DFT results

scheelite-type potassium pertechnetate (+0.8% equibiaxial strain in (001)) was studied in PBEsol (remark: doubtful), where its hole mass (harmonic mean over directions) equals 5.157 m_e.

Within r²SCAN, Ba3ZrTi2O9 [Pmm2] (+3% biaxial strain in the (010) plane) (remark: doubtful) is found to have a hole mass (harmonic mean over directions) of 1.447 m_e.